MnPuI6 [P-31m]
functional: r2SCAN+U+rVV10
Mn–I nearest-neighbor distance: 2.91 Å
Pu–I nearest-neighbor distance: 3.00 Å